Computed values

* As4BeMgSn2 (#82): rSCAN theoretical band gap 0.87 eV
* LuMn2Sb2 (#164): PBEsol net moment 0.00 μB/atom